First-principles data

Calculations on Y-substituted InGaZnO4 (R3m, 11.1% of the Zn sublattice, 1.4×10²¹ cm⁻³) (layered Ga/Zn ordering, periodically repeated neutral impurities, r2SCAN lattice of the pure host crystal, spin-orbit coupling not included) with r2SCAN (remark: the same calculation in HSE06 missed its lab check) yield an EF − E_VBM of 3.246 eV, an increase in the optical gap ΔEg,opt of 1.510 eV, an electron conductivity effective mass of 0.469 m₀ and a ħω_p of 2.00 eV.
Calculations on cubic SrTiO3 (Pm-3m) containing 2.1×10²¹ cm⁻³ substitutional La on Sr sites (12.5% site fraction) (neutral dopants arranged periodically, fixed undoped r2SCAN cell, without spin-orbit interaction) with TASK on r2SCAN geometries (remark: the same calculation in HSE06 missed its lab check; forms that distort the whole host were lower) yield an EF − E_VBM of 3.167 eV, an electron conductivity effective mass of 0.835 m₀ and a ħω_p of 1.86 eV.
Calculations on Sn_Ga-doped α-Ga2O3 (R-3c) at 6.25% Ga-site occupancy (2.6×10^21 cm^-3) (neutral dopants arranged periodically, fixed undoped r2SCAN cell, without spin-orbit interaction) with HSE06 on r2SCAN geometries (remark: this method missed its lab check) yield an EF − E_VBM of 6.052 eV, an electron conductivity effective mass of 0.504 m₀ and a ħω_p of 2.66 eV.
Calculations on anatase-phase TiO2 (space group I41/amd) with 1.56% of the Ti atoms replaced by Sb (4.6×10²⁰ cm⁻³) (neutral dopants arranged periodically, fixed undoped r2SCAN cell, without spin-orbit interaction) with LAK on r2SCAN geometries (remark: the same calculation in HSE06 missed its lab check) yield an EF − E_VBM of 2.995 eV, an electron conductivity effective mass of 0.819 m₀ and a ħω_p of 0.878 eV.
With r2SCAN, we obtain for cubic SrTiO3 (Pm-3m) with Ce on 6.25% of the Sr sites (1.0×10²¹ cm⁻³) (periodic array of neutral dopants, at the undoped r2SCAN lattice, no spin-orbit coupling) (remark: the same calculation in HSE06 missed its lab check; forms that distort the whole host were lower) an EF − E_VBM of 2.556 eV, an electron conductivity effective mass of 0.752 m₀ and a ħω_p of 1.39 eV.